[r²SCAN] PdPtRuW (Pmmm): heat of formation = 0.0 eV atom⁻¹
[PET-MAD-S 1.6 (machine-learned potential)] BaAu2GeTe4 (I222) (remark: doubtful: it relaxed to a cell whose proportions differ from the given one's by over 8%; without LO-TO splitting): highest optical phonon frequency at Γ = 220 cm^-1
[PBEsol] CuRhMo2 (P4/mmm): heat of formation = 0.1 eV atom⁻¹
[HSE06] La2Pd4PtAu3Ag2 (Pm): calculated band gap = 0.0 eV
[HSE06] W5HfTa2 (P-4m2): density of states within about 0.2 eV of the Fermi energy = 0.607 states/eV per atom
[MS1] Y2CS (R3m) (remark: doubtful): harmonic mean of the directional hole effective masses = 0.473 m_0
[PBEsol] ScLuGe2 (Amm2): heat of formation = -0.9 eV atom⁻¹
[PBEsol] NbTaSr2F14 (Pm), -1.5% isotropic strain within the (001) plane (remark: without LO-TO splitting): highest optical phonon frequency at Γ = 652 cm^-1
[optB88-vdW] Ga2Ag3Ca (Cmmm), +2% isotropic strain within the (001) plane: density of states within about 0.2 eV of the Fermi energy = 0.372 states/eV per atom
[PET-OMat-S (machine-learned potential)] ZnMg3Te4 (P-43m): average lattice thermal conductivity at room temperature = 10.03 W/mK, Tr(κL)/3 at room temperature with zero isotopic mass variance = 10.36 W/mK
[r²SCAN] Ni3ZnC (Pm-3m): a = 3.732 angstrom, calculated density = 8.096 g cm⁻³, avg. NN distance rNN = 2.021 angstrom, average distance between Ni and its 2 nearest neighbours = 1.866 angstrom
[vdW-DF-cx] Mo3RuCN (Imm2): calculated band gap = 0.0 eV
[HSE06] Ag6SrF8 (R-3), +1.5% axial strain in the [1-100] direction: calculated minimum vertical band gap = 2.466 eV
[WC] Al4CuRu (P3m1): density of states within about 0.2 eV of the Fermi energy = 0.552 states/eV per atom
[TM] CrB-type scandium monosilicide (Cmcm): density of states within about 0.2 eV of the Fermi energy = 0.507 states/eV per atom, average Fermi velocity = 4.433 10⁵ m/s
[PBEsol] ZrCaGeO5 (C2/c), -0.8% isotropic strain within the (001) plane: calculated band gap = 3.8 eV
[HSE03+SOC] AlGa2ZnBa (I-4m2), +2% axial strain in the [001] direction: calculated band gap = 0.0 eV
[PBEsol] Cd2ZnC3N6 (C2/m), at 16 gigapascals: frequency of the lowest Γ-point optical mode (negative values denote imaginary frequencies) = 75.55 cm^-1
[TASK] Al3As2Sb (P63mc): harmonic mean of the directional hole effective masses = 0.325 m_0
[HSE06] Fe2MnS4 (C2/m) (remark: doubtful: the cells may be in different spin or electronic states, so their differences needn't come from the stated change): largest on-site spin moment = 2.285 μ_B
[PBEsol] BiBa4Sb3O10 (P1) (remark: without LO-TO splitting): highest optical phonon frequency at Γ = 630 cm^-1
[r²SCAN] BaAuNaSe2 (P2/c), using the NaAuPbSe2 cell parameters: avg. NN distance rNN = 2.667 angstrom, average distance from the Ba site to its 6 nearest neighbors = 3.216 angstrom
[HSE06] AlGa3In2As6 (Pmm2): calculated minimum vertical band gap = 1.031 eV
[PET-OMat-S (machine-learned potential)] Sr4GeTe5 (I4/mmm): incompressibility = 33 GPa